DFT results

Formula  Space group  Case  Method  Result
triclinic Y4NiMn3O12  P-1, No. 2  -  r2SCANh  calculated minimum direct band gap 1.42 eV; ρ 5.84 g/cm3; signed distance to the hull of all other phases (positive above) 10 meV/atom
cubic Tl3PaF8  Pm-3m, No. 221  gap: HSE06, wavelength: 589, thickness: 500  an independent-particle absorption spectrum (r2SCAN, shifted to HSE06's gap)  calculated absorption onset offset E_onset − Eg 0.07 eV; refractive index at 589 nm 1.81; Δn at 589 nm 0.000